First-principles data

Task: estimate the DFT-r2SCAN result for the Hf-Nb-Tc compound Hf2Nb9Tc (Pmma, no. 51).
Answer: ρ 9.80 g cm⁻³, energy relative to competing phases 26 meV per atom, cohesive energy E_c 6.48 eV atom⁻¹ and N(E_F) 1.10 per eV per atom

Task: estimate the DFT-r2SCAN result for niobium molybdenum boride (Nb3Mo2B12) (R-3m, no. 166).
Answer: mean atomic volume 9.2 Å3/atom